{"formula": "V_As near the interface of coherently strained In0.5Al0.5As on In0.5Ga0.5As(001)", "case": "9.5 Å into the In0.5Ga0.5As from interface 2, at a site bonded to 2 Ga + 2 In", "xc": "hybrid DFT (HSE06)", "remark": "one site in one model; not converged with the cell's size; this method missed its lab check", "effective correlation energy U (charge 0) [eV]": -0.09, "effective correlation energy U (charge -1) [eV]": 0.48}
{"formula": "Sc-doped monoclinic HfO2 (P21/c) with Sc on 12.5% of cation sites and charge-compensating vacancies on 3.12% of O sites", "case": "clamped to the polar phase's (001) plane at 0% biaxial strain, in its own lowest orientation, one quasi-random Hf28Sc4O62 cell", "xc": "DFT (r2SCAN)", "remark": "not checked against measurements", "shortest edge of the pseudocubic cell [Å]": 5.041, "middle edge of the pseudocubic cell [Å]": 5.220, "longest edge of the pseudocubic cell [Å]": 5.286}
{"formula": "a-InGaO (In:Ga = 1:5)", "case": "O atom (bonded to 1 In and 2 Ga; 3.63 Å from the defect) at an O vacancy holding one H (charge -1; as H on metal; the missing O was bonded to 1 In and 2 Ga; nearest metals Ga at 1.3 Å, Ga at 1.8 Å, In at 2.4 Å, Ga at 3.1 Å and Ga at 3.6 Å)", "xc": "DFT (r2SCAN)", "remark": "such values missed their lab check; a learned potential made the glass; the structure isn't a minimum in HSE06; it may ionize in a larger cell; metals trap two of the electrons, and in HSE06 such forms are almost never as stable as charge +1", "quadrupole coupling C_Q of ¹⁷O [MHz]": 4.76, "field-gradient asymmetry η": 0.41}
{"formula": "the reaction Ir(MeCp)(cod)* → Ir(cyclo[CH2CH2CHCHCH2CHCHCH])(MeCp)* + H* on Ir(100)", "case": "cod: 1,5-cyclooctadiene", "xc": "rev-vdW-DF2", "C-H distance in the transition state (breaking bond) [Å]": 1.46, "magnitude of the transition state's imaginary frequency (rigid slab) [cm-1]": 786, "net Bader charge on the adsorbate in the transition state [e]": 0.31, "zero-point correction to the forward barrier [eV]": -0.14}
{"formula": "gas-phase silylation Rh(EtCp)(cod) + SiH4 → Rh(SiH3)(cod) + EtCpH", "case": "EtCpH: 1-ethylcyclopentadiene, cod: 1,5-cyclooctadiene", "xc": "transition-state theory with Eckart tunneling on r2SCAN-D4//ωB97X-D3(BJ)", "remark": "not checked against measurements; part of the path wasn't followed, so the barrier may be higher; a lower saddle may exist", "log10 of the rate constant in cm³ molecule⁻¹ s⁻¹ (100 °C, high-pressure limit)": -30.3, "log10 of the rate constant in cm³ molecule⁻¹ s⁻¹ (200 °C, high-pressure limit)": -26.4, "log10 of the rate constant in cm³ molecule⁻¹ s⁻¹ (300 °C, high-pressure limit)": -24.0, "log10 of the rate constant in cm³ molecule⁻¹ s⁻¹ (400 °C, high-pressure limit)": -22.3}
{"formula": "amorphous-phase InGaZnO4", "case": "In atom (neighbours O at 2.09, 2.12, 2.14 and 2.20 Å; nearest metal Zn at 3.14 Å; 1.98 Å from the defect) at an O vacancy holding one H (charge 0; as H on metal; the missing O was bonded to 2 In and 1 Zn; nearest metals In at 2.0 Å, In at 2.0 Å, Zn at 2.2 Å, Ga at 2.9 Å and Ga at 3.0 Å)", "xc": "HSE06 on r2SCAN geometries", "remark": "not checked against measurements; a learned potential made the glass; it may ionize in a larger cell; this method's Ga and In couplings were 30 to 70% too small in two measured radicals; the isotropic part lacks core polarization; this form is never the stable one in HSE06", "isotropic ¹¹⁵In hyperfine coupling [MHz]": 1432, "principal ¹¹⁵In hyperfine value (smallest in size) [MHz]": 1387, "principal ¹¹⁵In hyperfine value (middle in size) [MHz]": 1393, "principal ¹¹⁵In hyperfine value (largest in size) [MHz]": 1515}
{"formula": "B-Ta2O5", "sg": "C2/c", "case": "interstitial Co", "xc": "DFT (r2SCAN)", "remark": "a lower state may be missing", "unpaired electrons (charge +5)": 2, "unpaired electrons (charge +4)": 1, "unpaired electrons (charge +3)": 0.0, "unpaired electrons (charge +2)": 3, "unpaired electrons (charge +1)": 2}
{"formula": "perovskite cell of 8 SrZrO3 units with 1 of its strontium atoms replaced by magnesium", "case": "stress-free, space group Pm, pseudocubic axes a ≤ b ≤ c, single domain at 0 K and fixed strain", "xc": "DFT (LDA)", "remark": "the same calculation in r2SCAN+rVV10 missed its lab check", "mean static permittivity": 29.5, "static permittivity along a": 29.8, "static permittivity along b": 30.2, "static permittivity along c": 28.5}
{"formula": "Mn-doped 4H-SiC (P6₃mc, 1.56% of Si sites substituted, 7.6×10²⁰ cm⁻³)", "case": "periodic array of neutral dopants, site beside 4 C (quasi-cubic), at the undoped r2SCAN lattice, site symmetry 3m, no spin-orbit coupling", "xc": "HSE06 on r2SCAN geometries", "remark": "not checked against measurements; another form is close in energy, and other methods may prefer it", "computed mean energy of the second-lowest majority-spin impurity band in the gap (above the valence band edge) [eV]": 2.05, "computed bottom of the second-lowest majority-spin impurity band in the gap (above the valence band edge) [eV]": 2.02, "computed top of the second-lowest majority-spin impurity band in the gap (above the valence band edge) [eV]": 2.16, "filling of the second-lowest majority-spin impurity band in the gap [%]": 0.0, "share on Mn of the second-lowest majority-spin impurity band in the gap [%]": 48, "share on Mn's neighbors of the second-lowest majority-spin impurity band in the gap [%]": 25}
{"formula": "Pd2Al3", "sg": "#164", "case": "free-standing [0001] NW (diameter 0.44 nm), 5 atoms per repeat, as Al3Pd2", "xc": "RPBE on rescaled r2SCAN geometries", "density of states at the Fermi level [states/(eV atom)]": 0.322}
{"formula": "amorphous 2:1:3 indium-gallium-zinc oxide", "case": "In atom (bonded to 6 O; 3.62 Å from the defect) at interstitial H (charge -1; as H on metal; nearest metals Zn at 1.9 Å, In at 1.9 Å, Zn at 2.1 Å, Zn at 2.2 Å and In at 3.4 Å)", "xc": "LAK on r2SCAN geometries", "remark": "such values missed their lab check, which had only other elements; a learned potential made the glass; usually not the lowest form at this charge; includes a lasting rearrangement of the glass", "quadrupole coupling C_Q of ¹¹⁵In [MHz]": 70}
{"formula": "vitreous ZrSiO4", "case": "reaction Si-O + NH3 → Si-NH2 + H-O of one molecule with one Si-O bond, at one 1.64 Å bond picked as typical, with the attacked Si bonded to 4 O, and the leaving O to 2 Si at an angle of 120° to the bond", "xc": "PBE0-D3(BJ) on r2SCAN+rVV10 geometries", "remark": "not checked against measurements; a learned potential made the glass; other bonds change too; the search is unsure in glasses with a metal", "energy of the molecule beside the bond before it reacts (relative to the free gas and the empty glass) [eV]": -0.63}